Simulation summary

Na3CeF8 (Pm-3m) by r2SCAN -> unscreened Drude plasma energy 1.32 eV, energy of the lowest plasmon mode 0.97 eV, width Δ(ħω) of the transparency band above the plasmon 2.57 eV, solar absorptance α<sub>s</sub> (opaque) 88 %, visible light transmission (VLT) through a 10 nm film 98 %, absorptive part ε<sub>2</sub> of the interband dielectric function averaged from 800 to 2500 nm 0.51
GaBi<sub>2</sub>Se<sub>4</sub>Cl (C2/m, no. 12) by r2SCAN+rVV10 -> effective electron mass in the b direction 0.18 m_e, electron effective mass m<sub>e</sub>* at 13° to [101] 0.33 m_e, electron effective mass m<sub>e</sub>* at 7° to [10−1] 0.41 m_e
C<sub>16</sub>H<sub>9</sub>ClF<sub>3</sub>N<sub>3</sub>O<sub>2</sub> (Pc, no. 7) by r2SCAN+rVV10 -> E(VB) − E(VB−1) 0.00 eV
Sn<sub>2</sub>Tl<sub>2</sub>CsCl<sub>7</sub> (Imm2, no. 44) by r2SCAN+rVV10 -> hole effective mass along the a axis 0.21 m_e, hole effective mass along the c axis 4.3 m_e